Within LAK on r²SCAN geometries, an O atom (bonded to 1 Ga and 2 Zn; to 1 In, 1 Ga and 2 Zn without the defect; 2.63 Å from the defect) at an O vacancy (charge 0; the missing O was bonded to 1 Ga and 2 Zn; nearest metals Zn at 1.5 Å, Ga at 1.7 Å, Zn at 1.9 Å, Zn at 3.2 Å and Zn at 3.5 Å) in non-crystalline InGaZnO<sub>4</sub> formed by cooling at 3 kelvin per picosecond (remark: such values missed their lab check; a learned potential made the glass) is found to have a C_Q (e²qQ/h) of ¹⁷O of 3.37 MHz.